| Compound | Space group | Case | Functional | Result |
|---|---|---|---|---|
| Ga4Al3P4As3 | No. 44 | - | HSE06 | formation energy -0.58 eV per atom |
| Pb3ZnSSe3 | Amm2 | at 1 GPa | HSE06 | volume 27.2 Å³ per atom |
| Cs2WBr4I2 | I4/mmm | - | PBEsol | calculated band gap 0.00 eV |
| Hf6Zn4CdSi | Cmmm | - | r2SCAN | formation energy -0.21 eV per atom |